{"compound": "Pt₂IrCr", "space_group": "P4/mmm", "method": "GGA-PBEsol", "DOS near EF (about ±0.4 eV) [states/eV per atom]": 1.014, "spin polarisation near the Fermi level [%]": 51.70, "highest spin magnetic moment among all atomic sites [Bohr magnetons]": 2.383}
{"compound": "V₂Zr₄C₃N₃", "space_group": "P3m1", "system": "substitutional Mo impurity at the vanadium site (next to 6 N), 1/6 substitution", "method": "r²SCAN", "DOS near EF (about ±0.4 eV) [states/eV per atom]": 0.338, "spin polarisation near the Fermi level [%]": 25.40, "net magnetic moment of the simulation cell (spin only) [Bohr magnetons]": 2.905, "highest spin magnetic moment among all atomic sites [Bohr magnetons]": 1.712}
{"compound": "In₂Ca₅", "space_group": "C2/c", "method": "r2SCAN-L", "DOS near EF (about ±0.4 eV) [states/eV per atom]": 0.643}
{"compound": "AuNi₂MgN", "space_group": "P4/mmm", "method": "mBEEF", "DOS near EF (about ±0.4 eV) [states/eV per atom]": 0.556}
{"compound": "ordered Sr₀.₇Ca₀.₃", "space_group": "C2/m", "method": "r²SCAN", "DOS near EF (about ±0.4 eV) [states/eV per atom]": 1.166}
{"compound": "RhCoV₃Nb₃", "space_group": "R3", "method": "HSE", "DOS near EF (about ±0.4 eV) [states/eV per atom]": 0.595, "G_Hill [GPa]": 100.6, "Young's modulus (Voigt–Reuss–Hill average) [GPa]": 262.7, "maximum phonon frequency at Γ (simulation cell) [cm⁻¹]": 349.4, "ΔE_mix vs. Pm3̄ Nb₆CoRh and Pm3̄ V₆CoRh [meV/atom]": 49.35, "Poisson's ratio from the Hill-averaged bulk and shear moduli": 0.306}
{"compound": "Ir₂BaB₂", "space_group": "I4/mmm", "system": "substitutional Cl impurity at the B site, 1/10 substitution", "method": "GGA-PBEsol", "DOS near EF (about ±0.4 eV) [states/eV per atom]": 0.324}
{"compound": "ZnRh₂Hf", "space_group": "P4/mmm", "system": "neutral Hf vacancy, simulation box of 32 atoms", "method": "HSE", "DOS near EF (about ±0.4 eV) [states/eV per atom]": 0.231}
{"compound": "AuIn2", "space_group": "Fm-3m", "system": "As substituting for Au, 1 in 8", "method": "GGA-PBEsol", "DOS near EF (about ±0.4 eV) [states/eV per atom]": 0.333}
{"compound": "AlPt₃Ca₂Ge₄", "space_group": "P4̄m2", "system": "neutral Pt antisite on the Ge site (site 3 of 3), simulation box of 30 atoms", "method": "r2SCAN+SOC", "DOS near EF (about ±0.4 eV) [states/eV per atom]": 0.409}
{"compound": "HfTiAg2", "space_group": "P4mm", "system": "Mo substituting for Hf, 1 in 8", "method": "r2SCAN+D3(BJ)-ATM+SOC", "DOS near EF (about ±0.4 eV) [states/eV per atom]": 0.577}
{"compound": "Nb2Co3Ag", "space_group": "Ama2", "system": "neutral Nb-on-Ag antisite, 36-atom cell", "method": "GGA-PBEsol", "DOS near EF (about ±0.4 eV) [states/eV per atom]": 1.262, "spin polarisation near the Fermi level [%]": -1.23, "net magnetic moment of the simulation cell (spin only) [Bohr magnetons]": 0.862, "highest spin magnetic moment among all atomic sites [Bohr magnetons]": 0.611}
{"compound": "fluorite-type PtSn2", "space_group": "Fm-3m", "system": "Cu substituting for Pt, 1 in 8", "method": "LDA", "DOS near EF (about ±0.4 eV) [states/eV per atom]": 0.382}
{"compound": "ordered Ta₀.₅Nb₀.₅W₁.₇₅Mo₀.₂₅", "space_group": "P3m1", "method": "LDA", "DOS near EF (about ±0.4 eV) [states/eV per atom]": 0.491}
{"compound": "Cu6InO8", "space_group": "Fm-3m", "system": "C substituting for O, 12.5% C", "method": "rMS-RPBEl", "DOS near EF (about ±0.4 eV) [states/eV per atom]": 0.384}
{"compound": "GeSiC", "space_group": "P1", "system": "neutral Si-on-Ge antisite (site 1 of 4), 48-atom cell", "method": "HSE", "DOS near EF (about ±0.4 eV) [states/eV per atom]": 0.107}